Simulation summary

LaYCuZn in F-43m, #216 / PBEsol / θD from elastic constants 239.4 K
Sr3OS2 in P-3m1, #164 / LDA / θD from elastic constants 358.3 K
Y2SSeH2 in P-3m1, #164 / PBEsol / θD from elastic constants 492.4 K
Mg2BeHg3Se3Te3 in Cm / PBEsol / θD from elastic constants 173.5 K